Within r2SCAN+rVV10, K2Cu3S2Cl in R-3m is found to have an average volume per atom of 24.3 Å3/atom.